- cubic TiCoBi(110) slab [F-43m, #216], slab thickness = 4.2 Å: LAK E_vac − E_CBM 3.81 eV
- trigonal InGa2AsSb2(11-20) slab [P3m1, #156], slab thickness = 4.4 Å: DFT (PBE) E_vac − E_CBM 3.82 eV